Simulation summary

HSE06 predicts that a Zr atom (bonded to 6 O at 1.95 to 2.21 Å; 0.1 Å into the amorphous ZrO2 from the interface) in a stack of amorphous ZrO$_{2}$ on an amorphous SiO$_{2}$ substrate (remark: one small model of the interface) has an IAO partial charge on Zr in the ground state of 1.66 e.
r2SCAN + T-matrix and Boltzmann transport predicts that $\mathrm{Mg_{Al}}$ in cubic AlP (N$_{defect}$ = 1e20 cm^-3, charge state -1, free-carrier scattering omitted) (remark: this method missed its lab check on dopants that give free carriers; the defect's scattering is probably a little low) has a 200 K lattice thermal conductivity of 118 W/(m K), a 400 K lattice thermal conductivity of 56.2 W/(m K) and a 600 K lattice thermal conductivity of 36.9 W/(m K).